Calculated properties

compound; functional; remark; result
Au(111) on ZrSiO4(101) (zircon structure); r2SCAN+rVV10; -; interlayer distance at the interface 2.56 Å
amorphous ZrO2 with an AlPd metal gate; r2SCAN with HSE06 band edges; "a learned potential made the glass; doubtful"; p-type Schottky barrier height 3.99 eV
As2Te3(001) [C2/m] on TmOI(001) [P4/nmm]; r2SCAN+rVV10; -; "work of interfacial separation 0.233 J/m2; minimum interfacial distance 3.70 Å; interfacial dipole 0.186 eV"
CoAl2O4(110) [Fd-3m] grown on YScO3(001) [Pnma]; r2SCAN+rVV10 with HSE06 band edges; -; "valence band lineup (CoAl2O4 measured from YScO3) 1.19 eV; conduction band lineup (CoAl2O4 measured from YScO3) -0.0204 eV"
PtTe2(0001) [P-3m1]/Pb3O4(100) [Pbam] interface, fit 2; r2SCAN+rVV10 with HSE06 band edges; this method failed a lab check: a barrier's change between two metals on one substrate; "n-type Schottky barrier height 0.0637 eV; p-type Schottky barrier height 1.68 eV"
InGaAs (25% In)/InAs, pseudomorphic on InP(001); HSE06 + SOC; -; "conduction band lineup (InAs measured from In0.25Ga0.75As) -0.234 eV; valence band lineup (In0.25Ga0.75As measured from InAs) -0.0564 eV; computed energy gap of In0.25Ga0.75As 0.609 eV; computed energy gap of InAs 0.319 eV"
Ag(110) [Fm-3m]/KLaTe2(0001) [R-3m] interface, fit 3; r2SCAN+rVV10 with HSE06 band edges; this method failed a lab check: a barrier's change between two metals on one substrate; "n-type Schottky barrier height 1.99 eV; p-type Schottky barrier height -0.0315 eV"
BAs(110) [F-43m] on Sc2O3(110) [Ia-3]; r2SCAN+rVV10; -; "work of interfacial separation 1.82 J/m2; minimum interfacial distance 1.47 Å; interfacial dipole 3.43 eV"